{"compound": "hfac loss from BOC(CF3)(CHC(CF3)(O))* to give B* and hfac* on Ru(0001)", "system": "hfac: hexafluoroacetylacetonate", "method": "harmonic transition-state theory on rev-vdW-DF2", "remark": "this method missed its lab check on barriers; the barrier may be too low, as DFT didn't follow the whole path", "log10 of the forward rate coefficient in s⁻¹ at 200 °C": 0.4, "log10 of the forward rate coefficient in s⁻¹ at 300 °C": 2.5, "log10 of the forward rate coefficient in s⁻¹ at 400 °C": 4.0, "base-10 logarithm of the per-site reverse rate constant in s⁻¹ at 300 °C and unit coverages": 6.7}
{"compound": "the reaction Mo(cyclo[C(CH2)CHCHCHCHCH])(PhMe)* → Mo(PhMe)* + cyclo[C(CH2)CHCHCHCHCH]* on Mo(110)", "method": "harmonic transition-state theory on r2SCAN+rVV10//rev-vdW-DF2", "remark": "the same calculation in rev-vdW-DF2 missed its lab check on barriers; the saddle has no imaginary mode on a rigid slab; the barrier may be far too high, as the path may not begin at the reactant's lowest pose", "log10 of the forward rate coefficient in s⁻¹ at 200 °C": -3.6, "log10 of the forward rate coefficient in s⁻¹ at 300 °C": -0.5, "log10 of the forward rate coefficient in s⁻¹ at 400 °C": 1.6, "base-10 logarithm of the per-site reverse rate constant in s⁻¹ at 300 °C and unit coverages": -5.5}
{"compound": "the reaction Rh(CH2CHCHCH2)* + O* → Rh* + CH2CHCHCH2O* on Rh(111)", "method": "harmonic transition-state theory on r2SCAN+rVV10//rev-vdW-DF2", "remark": "the same calculation in rev-vdW-DF2 missed its lab check on barriers; the saddle is only one stage's, and another may be higher; DFT didn't follow the whole path; the slab's lower magnetic state isn't used", "common logarithm of the rate constant of the forward reaction in s⁻¹ per site, at 200 °C and unit coverages": -5.2, "common logarithm of the rate constant of the forward reaction in s⁻¹ per site, at 300 °C and unit coverages": -2.1, "common logarithm of the rate constant of the forward reaction in s⁻¹ per site, at 400 °C and unit coverages": 0.0, "base-10 logarithm of the per-site reverse rate constant in s⁻¹ at 300 °C and unit coverages": 5.6}
{"compound": "PF2(a) → PF(a) + F(a) on the Ir(111) facet", "method": "harmonic transition-state theory on RPBE//rev-vdW-DF2", "log10 of the forward rate coefficient in s⁻¹ at 200 °C": 1.5, "log10 of the forward rate coefficient in s⁻¹ at 300 °C": 3.5, "log10 of the forward rate coefficient in s⁻¹ at 400 °C": 4.9, "base-10 logarithm of the per-site reverse rate constant in s⁻¹ at 300 °C and unit coverages": 8.4}